First-principles data

Task: estimate the r2SCAN+rVV10 result for a neutral In atom on Al's site in clean AlN(000-1) 2x2, Al adatom model (1.00 nm² cell).
Answer: mean length of the In atom's bonds to the host (in an adatom's place) 2.21 Å, average In–host bond length for In in the second atomic layer 2.16 angstrom, mean length of the In atom's bonds to the host (in the fourth atomic layer) 2.10 Å and average In–host bond length for In in the sixth atomic layer 2.09 angstrom